{"compound": "single N2 molecule on freestanding single-layer 1H-MoS2 with a one-ring pore removing three Mo and three S columns", "system": "chemisorbed", "method": "rev-vdW-DF2 on r2SCAN+rVV10 geometries", "remark": "one such state, which may not be the lowest", "size of the largest atomic moment that opposes the main one (in its PAW sphere) [μB]": 0.33, "size of the largest atomic moment (in its PAW sphere) [μB]": 0.33}
{"compound": "one N atom on free-standing graphene with a hole left by removing the six carbons of one ring", "system": "where the atom lands", "method": "r2SCAN+rVV10", "size of the largest atomic moment that opposes the main one (in its PAW sphere) [μB]": 0.58, "size of the largest atomic moment (in its PAW sphere) [μB]": 0.58}